Relaxed structures from a DFT study of Ti on Si's site next to interstitial N in SiC (P63mc)

They can include metastable forms and reference structures, such as a clean host or a free molecule. Learned potentials proposed many of the starting structures, and made any amorphous part.

A periodic cell (C200NSi199Ti, charge -1), relaxed in HSE06:
401
Lattice="15.3642 0 0 -7.6821 13.3058 0 0 0 20.1129" pbc="T T T"
Si 9.226 0.005 -0.002
Si -1.532 2.663 0
Si 10.761 2.664 0
Si -3.069 5.325 0.003
Si 0.003 5.323 0
Si 3.076 5.321 0
Si 6.153 5.328 -0.002
Si 9.224 5.327 0
Si -4.606 7.988 0
Si -1.535 7.986 0
Si 1.538 7.985 0.002
Si 4.612 7.985 0.002
Si 0 10.649 0
Si 3.075 10.647 0.002
Si 6.151 10.648 -0.001
C 3.173 0.059 1.693
C 15.349 0.002 1.806
C 9.212 10.631 1.806
C 6.17 0.012 1.858
C 9.23 0.005 1.882
C 12.301 0.002 1.884
C -1.526 2.655 1.888
C 1.532 2.657 1.869
C 4.632 2.677 1.858
C 7.693 2.668 1.88
C 10.762 2.664 1.885
C -3.069 5.325 1.888
C 0.002 5.322 1.884
C 3.075 5.321 1.886
C 6.155 5.331 1.882
C 9.225 5.328 1.885
C -4.61 7.997 1.888
C -1.536 7.986 1.884
C 1.537 7.984 1.887
C 4.611 7.985 1.888
C 7.688 7.991 1.884
C -3.079 10.644 1.869
C -0.001 10.648 1.886
C 3.074 10.647 1.888
C 6.148 10.647 1.89
Si -6.073 12.462 2.154
Si 0.017 1.746 2.516
Si 3.087 1.786 2.475
Si 6.153 1.779 2.503
Si 9.225 1.778 2.513
Si 12.299 1.774 2.516
Si -1.532 4.43 2.517
Si 1.537 4.428 2.516
Si 4.62 4.439 2.511
Si 7.688 4.44 2.513
Si 10.759 4.438 2.516
Si -3.075 7.104 2.517
Si -0.002 7.096 2.516
Si 3.073 7.095 2.516
Si 6.152 7.102 2.516
Si 9.222 7.103 2.516
Si -4.626 9.787 2.516
Si -1.543 9.762 2.516
Si 1.535 9.76 2.516
Si 4.611 9.759 2.519
Si 7.692 9.77 2.515
Si -3.056 12.426 2.475
Si 0.008 12.427 2.511
Si 3.08 12.423 2.516
Si 6.161 12.422 2.515
N -5.701 12.676 3.721
C 3.099 1.941 4.335
C -2.916 12.359 4.335
C 0.001 1.746 4.419
C 6.158 1.782 4.399
C 9.225 1.778 4.407
C 12.289 1.775 4.41
C -1.538 4.431 4.41
C 1.521 4.449 4.407
C 7.688 4.44 4.406
C 10.756 4.436 4.408
C 4.629 4.465 4.404
C -3.078 7.098 4.41
C -0.004 7.095 4.407
C 3.069 7.096 4.407
C 6.142 7.094 4.408
C 9.217 7.095 4.41
C -1.533 9.738 4.407
C 7.663 9.722 4.415
C -4.633 9.774 4.419
C 1.534 9.756 4.407
C 4.603 9.755 4.41
C 0.035 12.422 4.404
C 3.068 12.418 4.408
C 6.104 12.421 4.415
C -6.338 12.308 4.883
Ti 3.113 0.024 4.984
Si 6.181 -0.001 5.02
Si 9.228 0.002 5.029
Si 12.271 0 5.034
Si 1.541 2.666 5.018
Si 4.626 2.694 5.02
Si 7.687 2.664 5.025
Si 10.757 2.663 5.03
Si 13.83 2.654 5.034
Si -3.074 5.322 5.029
Si -0.005 5.325 5.03
Si 3.072 5.32 5.024
Si 6.152 5.33 5.029
Si 9.221 5.323 5.03
Si -1.537 7.979 5.03
Si 1.533 7.982 5.027
Si 4.606 7.981 5.028
Si 7.672 7.967 5.034
Si 10.749 7.99 5.034
Si -3.067 10.647 5.018
Si -0.003 10.646 5.024
Si 3.069 10.644 5.028
Si 6.14 10.642 5.032
Si 15.256 0.009 5.174
Si 9.172 10.548 5.174
C 6.144 0.002 6.916
C 9.213 0.001 6.917
C 12.274 0.002 6.927
C 1.53 2.65 6.916
C 4.61 2.659 6.916
C 7.68 2.661 6.915
C 10.751 2.661 6.919
C 13.819 2.659 6.926
C -0.006 5.32 6.918
C 3.068 5.317 6.913
C 6.143 5.318 6.917
C 9.216 5.32 6.919
C 12.288 5.321 6.917
C -1.542 7.981 6.918
C 1.531 7.981 6.914
C 4.604 7.979 6.916
C 7.675 7.969 6.927
C 10.748 7.977 6.926
C -3.086 10.646 6.916
C -0.008 10.644 6.913
C 3.066 10.643 6.916
C 6.137 10.64 6.924
C 15.298 0.013 7.036
C 9.196 10.581 7.036
C -4.619 13.301 7.075
Si 7.675 0.885 7.543
Si 10.743 0.887 7.549
Si -0.002 3.542 7.545
Si 3.068 3.537 7.54
Si 6.14 3.544 7.543
Si 9.215 3.546 7.544
Si 12.287 3.55 7.547
Si -1.54 6.208 7.545
Si 1.533 6.205 7.54
Si 4.605 6.203 7.541
Si 7.675 6.2 7.549
Si 10.754 6.206 7.547
Si -3.08 8.873 7.545
Si -0.006 8.87 7.54
Si 3.068 8.868 7.542
Si 6.141 8.864 7.549
Si -1.549 11.534 7.54
Si 1.528 11.531 7.541
Si 4.601 11.531 7.549
Si 1.524 0.872 7.579
Si 4.6 0.882 7.57
Si 13.789 0.898 7.602
Si 9.208 8.833 7.602
Si -4.629 11.53 7.579
Si 7.664 11.522 7.591
C 7.679 0.886 9.438
C 10.746 0.887 9.442
C -0.007 3.547 9.441
C 3.068 3.544 9.438
C 6.143 3.547 9.438
C 9.215 3.547 9.437
C 12.285 3.55 9.441
C -1.54 6.208 9.438
C 1.533 6.208 9.434
C 4.605 6.206 9.435
C 7.677 6.202 9.442
C 10.753 6.204 9.441
C -3.078 8.866 9.441
C -0.004 8.869 9.434
C 3.069 8.869 9.435
C 6.142 8.866 9.444
C -1.543 11.531 9.438
C 1.531 11.531 9.435
C 4.603 11.531 9.443
C 1.516 0.894 9.474
C 4.619 0.893 9.464
C 13.8 0.897 9.48
C 9.212 8.842 9.48
C -4.614 11.511 9.474
C 7.671 11.526 9.475
Si 6.144 0 10.063
Si 9.212 -0.001 10.057
Si 12.276 -0.001 10.073
Si 15.35 0.003 10.076
Si 1.529 2.661 10.067
Si 4.608 2.661 10.063
Si 7.678 2.66 10.056
Si 10.75 2.661 10.059
Si 13.819 2.668 10.072
Si -0.004 5.321 10.056
Si 3.069 5.318 10.053
Si 6.141 5.318 10.057
Si 9.215 5.319 10.059
Si 12.288 5.321 10.059
Si -1.54 7.982 10.056
Si 1.532 7.982 10.054
Si 4.604 7.98 10.056
Si 7.673 7.971 10.073
Si 10.755 7.973 10.072
Si -3.077 10.639 10.067
Si -0.006 10.644 10.053
Si 3.067 10.643 10.056
Si 6.137 10.64 10.07
Si 9.214 10.631 10.076
Si -4.615 13.303 10.054
C 3.071 -0.001 11.946
C 4.607 2.665 11.948
C 7.681 2.661 11.942
C 10.753 2.661 11.945
C -3.074 5.322 11.946
C -0.002 5.324 11.943
C 3.07 5.323 11.941
C 6.143 5.322 11.943
C 9.217 5.321 11.945
C -1.537 7.982 11.943
C 1.534 7.983 11.942
C 4.604 7.981 11.944
C -0.001 10.642 11.941
C 3.068 10.642 11.944
C -1.535 13.303 11.948
C 1.534 13.304 11.943
C 15.356 -0.001 11.959
C -1.54 2.666 11.954
C 1.533 2.667 11.951
C -4.607 7.979 11.954
C 7.674 7.978 11.955
C -3.07 10.64 11.951
C 6.137 10.64 11.954
C 9.213 10.639 11.959
C 4.6 13.303 11.955
Si -0.003 1.776 12.575
Si 3.07 1.774 12.569
Si 6.144 1.774 12.568
Si 9.216 1.773 12.571
Si 12.288 1.774 12.575
Si -1.538 4.439 12.576
Si 1.535 4.438 12.572
Si 4.606 4.438 12.57
Si 7.68 4.435 12.571
Si 10.754 4.435 12.573
Si -3.071 7.095 12.576
Si -0.001 7.096 12.571
Si 3.069 7.096 12.57
Si 6.139 7.094 12.575
Si 9.216 7.094 12.575
Si -4.609 9.755 12.575
Si -1.535 9.755 12.572
Si 1.533 9.756 12.57
Si 4.603 9.754 12.574
Si 7.676 9.754 12.577
Si -6.148 12.418 12.572
Si -3.075 12.418 12.569
Si 0 12.416 12.57
Si 3.067 12.415 12.575
Si 6.139 12.416 12.577
C -0.001 1.777 14.463
C 3.073 1.778 14.457
C 6.148 1.776 14.458
C 9.22 1.774 14.462
C 12.291 1.775 14.465
C -1.536 4.439 14.465
C 1.536 4.441 14.462
C 4.609 4.442 14.458
C 7.682 4.437 14.462
C 10.756 4.436 14.465
C -3.069 7.096 14.465
C 0.001 7.098 14.463
C 3.071 7.098 14.463
C 6.142 7.097 14.464
C 9.218 7.096 14.465
C -4.607 9.756 14.463
C -1.532 9.756 14.462
C 1.537 9.756 14.463
C 4.605 9.756 14.465
C 7.678 9.756 14.465
C -6.146 12.419 14.461
C -3.07 12.418 14.457
C 0.005 12.416 14.458
C 3.071 12.416 14.464
C 6.142 12.417 14.465
Si -0.002 0.001 15.075
Si 3.075 0.002 15.071
Si 9.22 -0.001 15.083
Si -1.536 2.665 15.081
Si 1.537 2.666 15.076
Si 4.61 2.668 15.071
Si 7.683 2.662 15.08
Si 10.755 2.662 15.085
Si -3.072 5.324 15.087
Si 0.001 5.325 15.085
Si 3.073 5.326 15.083
Si 6.145 5.325 15.083
Si 9.219 5.323 15.085
Si -4.607 7.983 15.081
Si -1.534 7.984 15.085
Si 1.536 7.984 15.085
Si 4.607 7.983 15.086
Si 7.679 7.983 15.082
Si -6.146 10.644 15.075
Si -3.068 10.644 15.076
Si 0.002 10.644 15.083
Si 3.071 10.644 15.086
Si 6.141 10.643 15.082
Si -1.53 13.304 15.071
Si 4.606 13.304 15.082
C 6.16 -0.001 16.948
C 4.615 2.675 16.948
C -0.002 0.002 16.955
C 3.081 0.006 16.951
C 9.224 0.001 16.967
C 12.29 0 16.964
C -1.536 2.667 16.963
C 1.539 2.67 16.956
C 7.688 2.665 16.964
C 10.758 2.663 16.97
C -3.071 5.324 16.972
C 0.002 5.326 16.97
C 3.075 5.327 16.968
C 6.149 5.328 16.967
C 9.221 5.325 16.97
C -4.604 7.982 16.963
C -1.533 7.984 16.97
C 1.538 7.985 16.971
C 4.61 7.985 16.972
C 7.681 7.983 16.964
C -6.145 10.643 16.955
C -3.065 10.643 16.956
C 0.004 10.645 16.968
C 3.074 10.645 16.972
C 6.143 10.643 16.964
Si 1.538 0.894 17.57
Si 4.632 0.901 17.555
Si 7.69 0.891 17.59
Si 10.758 0.889 17.598
Si 13.824 0.893 17.581
Si 0.002 3.551 17.594
Si 3.077 3.551 17.591
Si 6.152 3.554 17.59
Si 9.223 3.551 17.599
Si 12.294 3.551 17.6
Si -1.534 6.211 17.601
Si 1.539 6.211 17.601
Si 4.611 6.211 17.6
Si 7.685 6.212 17.598
Si 10.758 6.212 17.6
Si -3.07 8.871 17.594
Si 0.002 8.873 17.601
Si 3.074 8.872 17.602
Si 6.147 8.872 17.599
Si 9.221 8.865 17.581
Si -4.603 11.53 17.57
Si -1.533 11.535 17.591
Si 1.539 11.534 17.6
Si 4.611 11.533 17.599
Si 7.681 11.531 17.579
C 1.541 0.894 19.447
C 4.658 0.916 19.416
C -4.602 11.533 19.447
C 7.699 0.894 19.478
C 10.761 0.89 19.488
C 13.818 0.898 19.462
C 3.078 3.55 19.481
C 0.002 3.551 19.483
C 6.16 3.56 19.478
C 9.227 3.554 19.489
C 12.297 3.552 19.492
C -1.533 6.212 19.491
C 1.54 6.211 19.491
C 4.613 6.212 19.491
C 7.688 6.214 19.488
C 10.76 6.213 19.492
C -3.07 8.871 19.483
C 0.002 8.873 19.491
C 3.075 8.872 19.493
C 6.148 8.873 19.491
C 9.223 8.857 19.462
C -1.533 11.537 19.481
C 1.54 11.535 19.491
C 4.612 11.534 19.491
C 7.68 11.531 19.461
Si 3.129 0.033 19.993
Si 6.162 0.012 20.092
Si 12.296 0.004 20.111
Si 15.35 0.012 20.052
Si 1.538 2.659 20.099
Si 4.627 2.67 20.092
Si 7.691 2.667 20.107
Si 7.687 7.986 20.111
Si -3.074 10.648 20.099
Si 9.221 10.627 20.052

A periodic cell (C200NSi199Ti, charge +1), relaxed in DD-r2SCAN (15.1% exact exchange):
401
Lattice="15.3472 0 0 -7.6736 13.2911 0 0 0 20.0951" pbc="T T T"
Si -3.068 5.316 -0.001
Si 4.605 7.975 -0.002
Si 6.139 10.632 -0.002
C -1.148 13.068 1.22
C 9.33 0.069 1.837
C 0.001 10.493 1.837
C 0.007 0.003 1.881
C 3.072 0.008 1.882
C 12.308 0.004 1.88
C 7.651 2.617 1.888
C -1.532 2.66 1.882
C 1.535 2.658 1.884
C 4.598 2.652 1.882
C 10.751 2.676 1.884
C -3.069 5.316 1.883
C 0 5.313 1.882
C 3.07 5.309 1.881
C 6.139 5.31 1.883
C 9.207 5.311 1.883
C 1.547 7.947 1.88
C -4.6 7.978 1.883
C -1.546 7.959 1.884
C 4.607 7.971 1.884
C 7.676 7.973 1.883
C -6.133 10.635 1.883
C 3.071 10.632 1.885
C 6.144 10.632 1.884
C -3.045 10.673 1.888
N 6.009 0.075 2.385
Si -0.002 1.775 2.515
Si 3.056 1.78 2.529
Si 9.234 1.784 2.526
Si 12.284 1.776 2.514
Si -1.535 4.43 2.513
Si 1.532 4.431 2.515
Si 4.597 4.443 2.516
Si 7.674 4.431 2.516
Si 10.75 4.436 2.516
Si -3.071 7.08 2.516
Si 0 7.081 2.514
Si 3.077 7.078 2.514
Si 6.142 7.089 2.514
Si 9.208 7.089 2.515
Si -4.604 9.746 2.516
Si -1.532 9.719 2.526
Si 1.552 9.705 2.515
Si 4.61 9.744 2.514
Si 7.675 9.744 2.514
Si -6.153 12.405 2.516
Si 3.114 12.411 2.515
Si 6.152 12.404 2.514
Si 6.099 1.906 2.645
Ti 0.117 12.338 2.561
Si -3.205 12.372 2.645
C -0.001 1.773 4.404
C 3.069 1.773 4.418
C 9.209 1.772 4.418
C 12.278 1.773 4.404
C -1.535 4.431 4.403
C 1.534 4.431 4.404
C 4.6 4.431 4.407
C 7.675 4.429 4.406
C 10.744 4.431 4.405
C -3.07 7.087 4.405
C 0 7.088 4.404
C 3.07 7.088 4.404
C 6.14 7.087 4.403
C 9.209 7.088 4.403
C -4.602 9.746 4.406
C -1.534 9.746 4.418
C 1.535 9.744 4.408
C 4.606 9.746 4.403
C 7.675 9.747 4.403
C -6.141 12.408 4.407
C 3.072 12.407 4.408
C 6.14 12.405 4.404
C 6.133 1.798 4.479
C -3.095 12.397 4.479
C -0.003 12.407 4.583
Si 12.28 0.002 5.03
Si 15.342 0.002 5.03
Si -1.536 2.66 5.027
Si 1.527 2.663 5.033
Si 10.748 2.661 5.033
Si -3.069 5.316 5.028
Si -0.002 5.317 5.027
Si 3.065 5.32 5.03
Si 6.139 5.318 5.029
Si 9.212 5.318 5.028
Si -1.535 7.969 5.033
Si 1.534 7.972 5.03
Si 4.605 7.974 5.026
Si 7.674 7.974 5.026
Si 10.743 7.971 5.028
Si 3.072 10.632 5.028
Si 6.139 10.633 5.026
Si 9.207 10.632 5.029
Si 3.045 0.008 5.068
Si 9.218 0.002 5.072
Si 4.585 2.675 5.068
Si 7.69 2.67 5.06
Si -3.072 10.613 5.06
Si 0.003 10.624 5.072
Si -1.529 13.288 5.09
C -0.002 0.002 6.911
C 3.059 0.005 6.935
C 9.221 0.008 6.945
C 12.279 0.002 6.912
C -1.536 2.659 6.91
C 1.531 2.66 6.915
C 4.594 2.665 6.935
C 7.677 2.662 6.93
C 10.746 2.66 6.915
C -3.07 5.316 6.91
C -0.001 5.317 6.91
C 3.067 5.317 6.911
C 6.138 5.316 6.91
C 9.208 5.317 6.91
C -4.604 7.975 6.91
C -1.535 7.971 6.915
C 1.534 7.973 6.912
C 4.604 7.975 6.908
C 7.673 7.975 6.908
C -6.139 10.634 6.91
C -3.071 10.628 6.93
C -0.001 10.618 6.945
C 3.069 10.633 6.911
C 6.138 10.633 6.908
C 6.12 0.011 6.957
Si 13.811 0.888 7.54
Si -0.004 3.547 7.541
Si 9.214 3.548 7.549
Si 12.279 3.546 7.541
Si -1.536 6.2 7.541
Si 1.533 6.203 7.54
Si 4.602 6.204 7.539
Si 7.674 6.204 7.538
Si 10.743 6.202 7.539
Si -3.07 8.854 7.549
Si 3.069 8.86 7.539
Si 6.138 8.861 7.537
Si 9.207 8.86 7.538
Si 4.604 11.52 7.539
Si 7.671 11.52 7.539
Si 1.525 0.891 7.551
Si 4.592 0.893 7.569
Si 7.674 0.888 7.56
Si 10.751 0.891 7.555
Si 6.138 3.549 7.551
Si 3.06 3.551 7.551
Si -0.001 8.851 7.555
Si -4.609 11.518 7.551
Si -1.536 11.518 7.56
Si 1.537 11.518 7.552
C 1.53 0.889 9.435
C 4.597 0.89 9.447
C 7.674 0.888 9.442
C 10.748 0.89 9.439
C 13.812 0.888 9.428
C -0.002 3.546 9.429
C 3.064 3.547 9.435
C 6.137 3.546 9.434
C 9.211 3.546 9.434
C 12.279 3.546 9.429
C -1.536 6.201 9.429
C 1.533 6.202 9.428
C 4.603 6.203 9.427
C 7.673 6.203 9.426
C 10.743 6.202 9.426
C -3.07 8.858 9.434
C -0.001 8.855 9.439
C 3.069 8.86 9.427
C 6.138 8.861 9.426
C 9.208 8.861 9.426
C -4.606 11.519 9.434
C -1.536 11.518 9.442
C 1.536 11.518 9.437
C 4.604 11.52 9.427
C 7.672 11.52 9.427
Si -1.535 2.659 10.05
Si -3.07 5.317 10.049
Si -0.001 5.317 10.05
Si 6.138 5.32 10.048
Si 9.209 5.319 10.048
Si 4.604 7.975 10.047
Si 7.673 7.975 10.047
Si 10.741 7.973 10.048
Si 3.071 10.632 10.048
Si 6.138 10.633 10.047
Si 9.205 10.632 10.048
Si 3.063 0.001 10.055
Si 6.136 0.001 10.055
Si 9.211 0.001 10.053
Si 12.28 0.001 10.051
Si 15.344 0.001 10.05
Si 1.53 2.661 10.053
Si 4.6 2.663 10.055
Si 7.674 2.661 10.053
Si 10.746 2.661 10.053
Si 3.067 5.319 10.05
Si -1.536 7.971 10.053
Si 1.535 7.972 10.051
Si -3.072 10.631 10.053
Si 0.001 10.63 10.053
C 3.065 0 11.935
C 6.138 0.001 11.934
C 9.21 0 11.933
C 12.28 0 11.932
C 15.345 0 11.932
C -1.535 2.659 11.933
C 1.532 2.66 11.934
C 4.602 2.662 11.935
C 7.674 2.661 11.933
C 10.745 2.661 11.933
C -3.07 5.317 11.932
C -0.001 5.316 11.933
C 3.068 5.318 11.932
C 6.138 5.32 11.929
C 9.209 5.319 11.93
C -1.536 7.972 11.933
C 1.536 7.973 11.932
C 4.604 7.975 11.93
C 7.673 7.975 11.93
C 10.741 7.973 11.93
C -3.072 10.631 11.933
C 0.001 10.631 11.933
C 3.072 10.631 11.929
C 6.139 10.632 11.93
C 9.205 10.632 11.929
Si -0.002 1.772 12.56
Si 3.066 1.774 12.556
Si 6.138 1.775 12.553
Si 9.211 1.774 12.554
Si 12.279 1.772 12.559
Si -1.535 4.431 12.56
Si 1.534 4.432 12.56
Si 4.604 4.436 12.555
Si 7.674 4.436 12.553
Si 10.743 4.432 12.559
Si -3.071 7.088 12.559
Si 0 7.088 12.559
Si 3.071 7.089 12.559
Si 6.139 7.091 12.558
Si 9.207 7.089 12.558
Si -4.609 9.744 12.553
Si -1.535 9.744 12.554
Si 1.539 9.744 12.554
Si 4.606 9.746 12.558
Si 7.672 9.746 12.558
Si -6.144 12.403 12.555
Si -3.072 12.404 12.553
Si 0.001 12.405 12.553
Si 3.074 12.403 12.554
Si 6.139 12.404 12.559
C 0 1.772 14.45
C 3.067 1.773 14.444
C 6.139 1.775 14.441
C 9.21 1.774 14.441
C 12.279 1.772 14.449
C -1.535 4.431 14.45
C 1.535 4.431 14.45
C 4.605 4.437 14.442
C 7.674 4.439 14.44
C 10.743 4.432 14.448
C -3.071 7.088 14.448
C 0.001 7.088 14.449
C 3.072 7.088 14.448
C 6.139 7.091 14.448
C 9.207 7.089 14.449
C -4.612 9.742 14.44
C -1.535 9.744 14.441
C 1.541 9.743 14.44
C 4.606 9.745 14.448
C 7.672 9.745 14.448
C -6.145 12.401 14.442
C -3.072 12.404 14.441
C 0.002 12.404 14.441
C 3.076 12.401 14.44
C 6.14 12.403 14.448
Si 6.138 0.001 15.045
Si 4.602 2.668 15.048
Si 7.676 2.67 15.044
Si -3.078 10.625 15.044
Si 0.008 10.626 15.045
Si -4.613 13.288 15.048
Si 1.545 13.288 15.045
Si 15.346 -0.001 15.066
Si -1.535 2.659 15.069
Si 1.533 2.659 15.066
Si 10.744 2.661 15.064
Si -3.07 5.317 15.069
Si 0 5.316 15.069
Si 3.07 5.318 15.066
Si 6.139 5.321 15.064
Si 9.209 5.319 15.067
Si -1.536 7.972 15.064
Si 1.538 7.972 15.064
Si 4.605 7.975 15.068
Si 7.673 7.975 15.068
Si 10.741 7.973 15.067
Si 3.073 10.631 15.063
Si 6.139 10.632 15.068
Si 9.205 10.63 15.064
Si 4.608 13.29 15.064
C 6.138 0 16.945
C 4.602 2.674 16.927
C 7.676 2.678 16.921
C 10.744 2.662 16.948
C -1.537 7.972 16.948
C 1.54 7.97 16.947
C -3.085 10.621 16.921
C 0.014 10.62 16.923
C 3.073 10.631 16.949
C -4.619 13.285 16.927
C 1.553 13.286 16.923
C 4.611 13.289 16.947
C -1.534 2.658 16.954
C 1.535 2.658 16.953
C -3.07 5.317 16.954
C 0 5.316 16.954
C 3.071 5.317 16.952
C 6.139 5.319 16.95
C 9.209 5.319 16.954
C 4.606 7.975 16.954
C 7.674 7.975 16.954
C 10.741 7.973 16.954
C 6.14 10.632 16.954
C 9.206 10.631 16.95
C -7.674 13.29 16.952
Si 4.566 0.908 17.509
Si 7.712 0.911 17.494
Si -1.537 11.473 17.494
Si 1.529 0.886 17.575
Si 10.757 0.889 17.566
Si 13.815 0.886 17.579
Si 0 3.545 17.581
Si 3.067 3.549 17.575
Si 6.139 3.549 17.564
Si 9.212 3.549 17.575
Si 12.28 3.545 17.58
Si -1.535 6.2 17.58
Si 1.536 6.201 17.579
Si 4.604 6.204 17.58
Si 7.674 6.204 17.58
Si 10.744 6.202 17.581
Si 0.004 8.847 17.566
Si -3.072 8.855 17.575
Si 3.071 8.859 17.579
Si 6.139 8.86 17.582
Si 9.208 8.859 17.58
Si -4.608 11.516 17.564
Si 1.539 11.516 17.565
Si 4.606 11.518 17.579
Si 7.672 11.518 17.58
C 4.567 0.908 19.392
C 7.728 0.923 19.366
C 10.76 0.89 19.45
C 0.005 8.844 19.45
C -1.539 11.454 19.366
C 1.539 0.884 19.472
C 13.819 0.887 19.47
C 0.003 3.543 19.473
C 3.074 3.542 19.472
C 6.139 3.543 19.463
C 9.206 3.544 19.475
C 12.28 3.545 19.472
C -1.534 6.201 19.472
C 1.538 6.196 19.47
C 4.605 6.202 19.472
C 7.674 6.202 19.473
C 10.743 6.202 19.474
C -3.07 8.863 19.475
C 3.07 8.86 19.472
C 6.14 8.86 19.473
C 9.209 8.861 19.473
C -4.603 11.519 19.463
C 1.533 11.52 19.461
C 4.605 11.519 19.472
C 7.675 11.519 19.472
Si 6.137 0.001 19.629
Si 0.002 -0.001 20.091
Si 9.228 0.006 20.065
Si 12.287 0.001 20.088
Si -1.533 2.658 20.092
Si 1.536 2.657 20.092
Si 4.61 2.66 20.075
Si 7.669 2.659 20.075
Si 10.748 2.657 20.09
Si 0.001 5.315 20.092
Si 3.071 5.315 20.091
Si 6.139 5.319 20.09
Si 9.209 5.317 20.093
Si -4.604 7.974 20.093
Si -1.532 7.971 20.09
Si 1.538 7.966 20.088
Si 7.674 7.975 20.093
Si -3.073 10.637 20.075
Si 0.004 10.613 20.065
Si 3.071 10.632 20.091
Si 9.206 10.631 20.09
Si -4.603 13.285 20.075
